Calculated properties

- single Ru adatom on monolayer h-BN under 1.5% of biaxial tension: r2SCAN+rVV10 distance to the closest N atom at the transition state for the easiest surface hop 2.16 Å, Δz from the clean surface's topmost atom, at the saddle point of the hop with the lowest activation energy 2.02 Å, q_Bader at the saddle point of the easiest hop 0.18 e, unsigned Hirshfeld spin moment of the adatom in the transition state for the easiest hop 1.86 μ_B